hexagonal Ca1 Ge3 V1 [P63/mmc, no. 194], (10-10) surface plane, 5.3 Å film by r2SCAN meta-GGA => average distance from each atom to its closest neighbor 2.654 Å, vertical distance between the film's topmost and bottommost nuclei 4.244 Å, smallest interatomic separation 2.537 Å
monoclinic Ga2 In2 La3 [C2/m, no. 12], (0 0 1) surface plane, 7.8 Å film by r2SCAN meta-GGA => average distance from each atom to its closest neighbor 2.877 Å, vertical distance between the film's topmost and bottommost nuclei 5.457 Å, smallest interatomic separation 2.501 Å
monoclinic Mo1 O2 Rb2 S2 [C2/c, no. 15], (0 0 1) surface plane, 4.2 Å film by HSE06 hybrid DFT => average distance from each atom to its closest neighbor 2.203 Å, vertical distance between the film's topmost and bottommost nuclei 3.338 Å, smallest interatomic separation 1.739 Å
ScNi2Ga [Fm-3m], (110) surface, 8.4 Å film by r2SCAN meta-GGA => average distance from each atom to its closest neighbor 2.496 Å, vertical distance between the film's topmost and bottommost nuclei 6.779 Å, smallest interatomic separation 2.469 Å
tetragonal Al3 Ru2 Zn1 [P4/mmm, no. 123], (1 0 1) surface plane, 8.7 Å film by r2SCAN meta-GGA => average distance from each atom to its closest neighbor 2.503 Å, vertical distance between the film's topmost and bottommost nuclei 7.912 Å, smallest interatomic separation 2.467 Å
rhombohedral Hg1 Mg1 S4 Zn2 [R3m, no. 160], (11-20) surface plane, 3.9 Å film by HSE06 hybrid DFT => average distance from each atom to its closest neighbor 2.308 Å, vertical distance between the film's topmost and bottommost nuclei 2.499 Å, smallest interatomic separation 2.253 Å
rhombohedral Hf1 N4 Sc4 [R-3m, no. 166], (10-11) surface plane, 11.0 Å film by DFT (PBEsol) => average distance from each atom to its closest neighbor 2.131 Å, vertical distance between the film's topmost and bottommost nuclei 10.10 Å, smallest interatomic separation 2.017 Å
O3-nickel(IV) oxide, two-dimensional (2D) nanosheet, 4 layers by HSE06+D3 => average distance from each atom to its closest neighbor 1.846 Å, vertical distance between the top and bottom atoms 15.67 Å, mean layer spacing 4.600 Å